DFT results

We ran optB88-vdW//rev-vdW-DF2 on adsorbed CH₃O on N/Ti-terminated TiN(100) (remark: the same calculation in rev-vdW-DF2 missed its lab check) and found that its formation energy (gas-phase references: CH₄, H₂O, H₂) is -0.19 eV.
We ran ωB97M-V//ωB97X-D3(BJ) on gaseous Al(vinyl) (name: vinylaluminium) (remark: not checked against measurements; more diffuse functions might bind the anion more; the ion is at best metastable) and found that its adiabatic EA is -0.01 eV and its vertical photodetachment energy of the anion is 0.02 eV.
When polar orthorhombic (Pca21) Hf0.5Zr0.5O2 with Y on 3.12% of the cation sites, Gd on 3.12% of the cation sites and compensating vacancies on 1.56% of the O sites (stress-free, one quasi-random Hf15Zr15YGdO63 cell, single domain, axis 1 the long one and 3 along the polarization as counted from fluorite) is calculated with LDA (remark: not checked against measurements), the d33 is -3.2 pm/V, the d31 is -0.1 pm/V, the d32 is -2.8 pm/V, the d15 is -1.3 pm/V, the d24 is 8.3 pm/V and the d33,f of a substrate-clamped film along the c axis is -4.26 pm/V.
When the recoil ejection of SiCl from the surface of Si(111) with one chemisorbed chlorine atom on every atop site (kick 50° from the outward normal at a random open azimuth to the group SiCl as a whole, which has 3 Si-Si bonds to the surface and whose Si lies 2.06 Å below the highest atom, 1.15 nm² cell at 0 K, one trajectory after a recoil of 8.811 eV) is calculated with r²SCAN molecular dynamics, the SiCl height at 17.11 fs relative to its initial position is 0.55 angstrom, the SiCl height at 34.51 fs relative to its initial position is 1.01 angstrom, the SiCl height at 60.19 fs relative to its initial position is 1.53 angstrom, the SiCl height at 85.96 fs relative to its initial position is 2.01 angstrom, the SiCl height at 114.43 fs relative to its initial position is 2.55 angstrom and the SiCl height at 142.21 fs relative to its initial position is 3.03 angstrom.
We ran r²SCAN on the coincidence interface of Ru(0001) with Si-terminated 3C-SiC(111) (matched at 4:3 surface cells, rotated by 30°, SiC strained by 1.4% and 1.4%) (remark: an idealized interface) and found that its r_min(Ru–C) across the interface is 2.71 angstrom and its r_min(Ru–Si) across the interface is 2.44 angstrom.
When monoclinic HfO₂ (P21/c) alloyed with Y and Nb at 12.5% and 12.5% of the metal sites, respectively (no applied stress, one SQS realization with cell contents Hf₂₄Y₄Nb₄O₆₄) is calculated with LDA (remark: not checked against measurements), the shortest axis of the pseudocubic unit cell is 5.065 angstrom, the pseudocubic lattice parameter bpc, with apc ≤ bpc ≤ cpc is 5.166 angstrom and the length of the longest pseudocubic cell edge is 5.220 angstrom.
When a surface Rh atom (bonded to 9 Rh, and to C of the adsorbate; 0.1 Å above the adsorbate-free surface's top heavy atom) beside intact adsorbed CF3COOH on adsorbate-free Rh(111) (adsorbed at a surface density of 1.01 × 10¹⁴ per cm²) is calculated with r²SCAN ΔSCF on r²SCAN+rVV10 geometries (remark: its lab check passed, but had no case like this), the Rh 3d5/2 XPS peak position on a Fermi-referenced binding-energy scale calibrated with one measured line is 307.07 eV, the Rh 3d5/2 binding energy shift relative to the substrate peak is -0.15 eV, the Rh 3d5/2 BE shift from the substrate line (initial-state part only) is -0.44 eV and the final-state (screening) contribution to the Rh 3d5/2 binding energy shift from the substrate line is 0.29 eV.
When decomposition of adsorbed CH₃NH to adsorbed CH₃ and adsorbed NH on Al-terminated θ-CuAl₂(001) is calculated with RPBE//rev-vdW-DF2 (remark: not checked against measurements), the ΔrE for separately adsorbed species is -0.95 eV.
We ran harmonic transition-state theory on optB88-vdW//rev-vdW-DF2 on the reaction cyclo[C(C(C)(CH2))CHCHCCHCH]* + O* → cyclo[C(C(C)(CH))CHCHCCHCH]* + OH* on Ru(10-11) (remark: the same calculation in rev-vdW-DF2 missed its lab check on barriers) and found that its log10 of the forward rate constant in site⁻¹ s⁻¹ at 200 °C and unit coverages is -4.1, its log10 of the forward rate constant in site⁻¹ s⁻¹ at 300 °C and unit coverages is -1.0, its log10 of the forward rate constant in site⁻¹ s⁻¹ at 400 °C and unit coverages is 1.2 and its log10 of the reverse reaction rate per site in s⁻¹ at unit coverages and 300 °C is 3.8.
When a C atom (in C2HF3O2; bonded to 2 O and C, and to C of the surface) of reacted CF3COOH (turned into C3H4F3O2 (with CH3 from the slab, on Si)) on TMS-functionalized α-cristobalite SiO₂(101) with 2.4 O-TMS and 2.4 OH per nm² (adsorbed at a surface density of 0.61 × 10¹⁴ per cm²) is calculated with HSE06 ΔSCF on r²SCAN+rVV10 geometries (remark: not checked against measurements; one of several forms of this termination; other products may be lower), the C 1s core-level shift (CLS) from the line of C with bonds to 2 O and to C in gas-phase CF₃COOH is -2.89 eV.
We ran optB88-vdW on rev-vdW-DF2 geometries on an ordered monolayer of the phosphonic acid C11H25O4P (R-PO(OH)2 → RPO3H* + ½ H2, R = 11-hydroxyundecyl) on bare Mo(110) substrate (3.58 molecules/nm², 1 per cell) (remark: not checked against measurements; noisy by about 0.05 eV) and found that its work function Φ of the uncoated substrate is 4.85 eV.
When gaseous Hf(GeH3)Cl3⁻ (doublet, anion of: trichloro(germyl)hafnium) is calculated with ωB97X-D3(BJ), the minimum Hirshfeld spin population on any Cl atom is 0.03 and the maximum Hirshfeld spin population on a single Cl atom is 0.04.
We ran rev-vdW-DF2//r²SCAN+rVV10 on NH₃ adsorbed on hydroxylated monoclinic ZrO₂(1̄11), with 2.3 terminal OH, 2.3 bridging OH and 2.3 H₂O per nm² (associative (non-dissociative) adsorption at 0.75 nm⁻²) (remark: not checked against measurements) and found that its adsorption energy E_ads (negative = exothermic) is -1.03 eV.
We ran harmonic transition-state theory on r²SCAN+rVV10//rev-vdW-DF2 on the reaction AlH2(Cp)* → AlH2* + (Cp)* on Al-terminated Al3Ta(110) (remark: the same calculation in rev-vdW-DF2 missed its lab check on barriers) and found that its 200 °C forward rate constant, log10(k/s⁻¹) is 2.5, its 300 °C forward rate constant, log10(k/s⁻¹) is 4.4, its 400 °C forward rate constant, log10(k/s⁻¹) is 5.7, its log10 of the reverse reaction rate per site in s⁻¹ at unit coverages and 300 °C is 10.6 and its log10 of the reaction probability per incident gas molecule at 300 °C is 0.0.
When solid Ta4Cl16F4 (molecular crystal, space group I-4, 1 formula unit per primitive cell) is calculated with PBE0-D4//rev-vdW-DF2 (remark: the same calculation in rev-vdW-DF2 missed its lab check on differences between like compounds; melting and decomposition are ignored), the common logarithm of the equilibrium vapor pressure in Pa at 25 °C is 0.1, the common logarithm of the equilibrium vapor pressure in Pa at 50 °C is 1.3, the common logarithm of the equilibrium vapor pressure in Pa at 100 °C is 3.1, the common logarithm of the equilibrium vapor pressure in Pa at 150 °C is 4.5 and the subl. temp. (VP = 1 mmHg) is 345 K.
We ran rev-vdW-DF2 on SiI₂* decomposition to SiI* + I* on the Si termination of C49-TiSi₂(021) in the a < c < b cell setting (remark: not checked against measurements; an adsorbate has partly split) and found that its ΔrE for separately adsorbed species is -0.86 eV.
We ran LAK on r²SCAN geometries on an H atom (neighbours In at 1.85 Å (which has 5 O), In at 1.93 Å (5 O); nearest O at 2.48 and 2.60 Å) at interstitial H (charge -1; as H on metal; nearest metals In at 1.8 Å, In at 1.9 Å, In at 2.6 Å, Zn at 3.2 Å and In at 3.6 Å) in a-InGaZnO₄ (cooling rate 270 K/ps) (remark: such values missed their lab check, which had only other elements; a learned potential made the glass; usually not the lowest form at this charge) and found that its C_Q(²H) is 0.057 MHz and its electric-field-gradient (EFG) asymmetry η is 0.40.
We ran r²SCAN+rVV10 on the reaction Hacac → acac* + H* (by O-H scission; Hacac = acetylacetone (enol)) on clean tungsten (110) surface (1.13 nm² periodic slab model) and found that its transition-state Bader charge of the reacting H atom is 0.07 e.
We ran r²SCAN-D4//ωB97X-D3(BJ) on the gas-phase dissociative ionization e⁻ + ZnMe(NHtBu) → ZnMe⁺ + NHtBu + 2 e⁻ (remark: not checked against measurements) and found that its thermochemical threshold at 0 K is 10.62 eV.
When adsorbed CH₂NH on Al/Co-terminated CoAl(110) is calculated with detailed balance with unit sticking on rev-vdW-DF2 (remark: this method missed its lab check on binding energies), the log10 of the desorption rate constant in s⁻¹ at 200 °C is -3.1, the log10 of the desorption rate constant in s⁻¹ at 300 °C is 0.6 and the log10 of the desorption rate constant in s⁻¹ at 400 °C is 3.1.
When a vacuum-separated HfO₂ (001) slab containing 5 cation planes and constructed from the antipolar orthorhombic structure (space group Pbca) (indices based on a 10.0 × 5.2 × 5.0 Å unit cell, bare surfaces) is calculated with one-shot HSE06 on r²SCAN+rVV10 orbitals and geometries (remark: not checked against measurements; the k-mesh can miss a band edge), the mean electron affinity χ of the two faces, referenced to the bulk conduction band minimum is 2.43 eV.
When the Ti₅Si₃(0001) slab with one Al atom substituted at the Si site 2.6 Å below its Si/Ti-terminated surface is calculated with r²SCAN+rVV10 on rescaled rev-vdW-DF2 geometries (remark: the same calculation in rev-vdW-DF2 missed its lab check on pure metals; the slab may have a lower magnetic state), the E_f(Al_Si) with respect to solid Al and Si is 1.28 eV and the seg. energy (ref. like site at depth 5.1 Å, negative favors this site) is -0.09 eV.
We ran PW6B95-D3(BJ) on a saddle from the learned potential OrbMol-v2 on O + SiH₃N(CH₃)₂ → OH + SiH₂N(CH₃)₂ (abstraction, gas phase) (remark: not checked against measurements; DFT didn't confirm this saddle) and found that its transition-state electronic energy relative to the separated reactants (triplet path) is -22.3 kJ/mol.
We ran detailed balance with unit sticking on optB88-vdW//rev-vdW-DF2 on NO/NiSi(010) (Ni/Si-terminated, axis convention b < a < c) (remark: the same calculation in rev-vdW-DF2 missed its lab check on binding energies) and found that its log10 of the desorption rate constant in s⁻¹ at 200 °C is -10.5, its log10 of the desorption rate constant in s⁻¹ at 300 °C is -5.7 and its log10 of the desorption rate constant in s⁻¹ at 400 °C is -2.3.